First-principles data

With r2SCAN+U, we obtain for Ca2CrWO6 [P-1] an electron density of states mass of 2.0 m_e, an effective density of conduction states at 300 K of 7.3e+19 per cm³, a distance to the next conduction band of its spin of 0.24 eV, a hole mass of 3.8 m_e, a hole density of states mass of 6.1 m_e and an effective density of valence states at 300 K of 3.8e+20 per cm³.
With r2SCAN+rVV10, we obtain for C₉H₁₃N₃O₃ [P-1] an electron density of states mass of 8.8 m_e, an effective density of conduction states at 300 K of 6.6e+20 per cm³, a distance to the next conduction band of 0.04 eV, a hole mass of 19 m_e, a hole density of states mass of 12 m_e and an effective density of valence states at 300 K of 9.9e+20 per cm³.
With r2SCAN+rVV10, we obtain for C₁₂H₂₄S₄ [P2₁] an electron density of states mass of 10 m_e, an effective density of conduction states at 300 K of 8.2e+20 per cm³, a distance to the next conduction band of 0.00 eV, a hole mass of 11 m_e, a hole density of states mass of 11 m_e and an effective density of valence states at 300 K of 9.3e+20 per cm³.
With r²SCAN, we obtain for PtSiP [P2₁] an electron density of states mass of 1.7 m_e, an effective density of conduction states at 300 K of 5.5e+19 per cm³, a distance to the next conduction band of 0.78 eV, a hole mass of 0.33 m_e, a hole density of states mass of 1.0 m_e and an effective density of valence states at 300 K of 2.7e+19 per cm³.
With r²SCAN, we obtain for RbH₂PO₂ [Pnma] an electron density of states mass of 2.3 m_e, an effective density of conduction states at 300 K of 8.5e+19 per cm³, a distance to the next conduction band of 0.00 eV, a hole mass of 6.5 m_e, a hole density of states mass of 13 m_e and an effective density of valence states at 300 K of 1.2e+21 per cm³.
Calculations on CsNbBr₆ [C2/c] with r2SCAN+rVV10 yield an electron density of states mass of 5.1 m_e, an effective density of conduction states at 300 K of 2.9e+20 per cm³, a distance to the next conduction band of 0.00 eV, a hole mass of 3.4 m_e, a hole density of states mass of 8.6 m_e and an effective density of valence states at 300 K of 6.3e+20 per cm³.
Calculations on Li2SrNb2O7 [I4/mmm] with r²SCAN yield an electron density of states mass of 1.2 m_e, an effective density of conduction states at 300 K of 3.4e+19 per cm³, a distance to the next conduction band of 0.07 eV, a hole mass of 3.0 m_e, a hole density of states mass of 4.2 m_e and an effective density of valence states at 300 K of 2.2e+20 per cm³.
With r2SCAN+rVV10, we obtain for RbYCuBr₅ [C2/c] an electron density of states mass of 0.92 m_e, an effective density of conduction states at 300 K of 2.2e+19 per cm³, a distance to the next conduction band of 0.35 eV, a hole mass of 5.8 m_e, a hole density of states mass of 8.4 m_e and an effective density of valence states at 300 K of 6.1e+20 per cm³.
Calculations on Rb2USb2Se6 [C2/m] with r2SCAN+rVV10 yield an electron density of states mass of 15 m_e, an effective density of conduction states at 300 K of 1.4e+21 per cm³, a distance to the next conduction band of its spin of 0.00 eV, a hole mass of 7.4 m_e, a hole density of states mass of 6.5 m_e and an effective density of valence states at 300 K of 4.1e+20 per cm³.
With r2SCAN+rVV10, we obtain for C18H30N8NiO10 [P-1] an electron density of states mass of 6.0 m_e, an effective density of conduction states at 300 K of 3.7e+20 per cm³, a distance to the next conduction band of its spin of 0.26 eV, a distance to the conduction bottom of the other spin of 0.00 eV, a hole mass of 38 m_e and a hole density of states mass of 8.0 m_e.
Calculations on Na₃Tl₃OsO₈ [C2/m] with r²SCAN yield an electron density of states mass of 0.83 m_e, an effective density of conduction states at 300 K of 1.9e+19 per cm³, a distance to the next conduction band of its spin of 0.17 eV, a hole mass of 2.0 m_e, a hole density of states mass of 3.0 m_e and an effective density of valence states at 300 K of 1.3e+20 per cm³.
With r2SCAN+rVV10, we obtain for Ba₃AlSe₄Cl [Pnma] an electron density of states mass of 0.86 m_e, an effective density of conduction states at 300 K of 2e+19 per cm³, a distance to the next conduction band of 0.11 eV, a hole mass of 1.3 m_e, a hole density of states mass of 3.2 m_e and an effective density of valence states at 300 K of 1.4e+20 per cm³.
Calculations on C₁₀H₁₃NOS [P-1] with r2SCAN+rVV10 yield an electron density of states mass of 4.9 m_e, an effective density of conduction states at 300 K of 2.7e+20 per cm³, a distance to the next conduction band of 0.14 eV, a hole mass of 2.3 m_e, a hole density of states mass of 3.9 m_e and an effective density of valence states at 300 K of 2e+20 per cm³.
With r2SCAN+rVV10, we obtain for Ca₅In₂Sb₆ [Pbam] an electron density of states mass of 0.68 m_e, an effective density of conduction states at 300 K of 1.4e+19 per cm³, a distance to the next conduction band of 0.00 eV, a hole mass of 0.41 m_e, a hole density of states mass of 1.3 m_e and an effective density of valence states at 300 K of 3.8e+19 per cm³.
Calculations on Tl5MnBr8 [C2] with r2SCAN+U+rVV10 yield an electron density of states mass of 5.5 m_e, an effective density of conduction states at 300 K of 3.2e+20 per cm³, a distance to the next conduction band of its spin of 0.00 eV, a hole mass of 3.1 m_e, a hole density of states mass of 5.1 m_e and an effective density of valence states at 300 K of 2.9e+20 per cm³.
Calculations on MoO(SO₄) [P-1] with r2SCAN+U yield an electron density of states mass of 6.8 m_e, an effective density of conduction states at 300 K of 4.5e+20 per cm³, a distance to the next conduction band of its spin of 0.00 eV, a hole mass of 0.67 m_e, a hole density of states mass of 4.8 m_e and an effective density of valence states at 300 K of 2.6e+20 per cm³.